DFT results

tetragonal Hf₄TaRu₅(110) slab [No. 123]
functional: DFT-r2SCAN
work function: 4.46 eV

Gd4Mo4O11 [Pbam], element: O, face: (1 1 0)
functional: r2SCAN+U
energy of a vacancy of O in a face: 4.50 eV

Ba3Pd2Sn2 [Pbcm]
functional: DFT-r2SCAN
bulk modulus: 42 GPa

triclinic MgCoAs₂O₇ [No. 1]
functional: r2SCAN+U
shear modulus: 52 GPa
Young's modulus: 135 GPa

Tl2PbCr2O8 [R-3m]
functional: r2SCAN+rVV10
net moment: 0.00 μB per atom

PbSb2O6 [P-31m]
functional: DFT-r2SCAN
net moment: 0.00 μB per atom

cubic HfWTc₂(211) slab [No. 225]
functional: DFT-r2SCAN
work function: 3.86 eV

orthorhombic Hg₂ZnSe₂S [No. 36]
functional: r2SCAN+rVV10
bulk modulus: 61 GPa

CdGa4As4S [R3m], (11-20) surface
functional: r2SCAN+rVV10
surface energy: 0.78 J/m²

Cs2PbO2 [P-1], gap: G0W0
functional: G0W0 from r2SCAN
calculated least direct gap by G0W0, before the exciton: 3.44 eV

tetragonal Nb₅Te₄(210) slab [No. 87]
functional: r2SCAN+rVV10
remark: perhaps lowered by a distortion
surface energy: 0.65 J/m²

monoclinic Sc₅ZrN₄ [No. 12]
functional: r2SCAN+rVV10
net moment: 0.00 μB per atom

triclinic FeIn₁₇Mo₃O₃₆ [No. 1]
functional: DFT-HSE06
calculated band gap: 3.28 eV

La2Au2O5(OH) [P1]
functional: DFT-r2SCAN
calculated band gap: 1.93 eV

Cr2Ru [Fd-3m]
functional: DFT-r2SCAN
calculated band gap: 0.00 eV

Mn3Ni12Sb [Im-3m], (111) surface
functional: DFT-r2SCAN
work function: 4.65 eV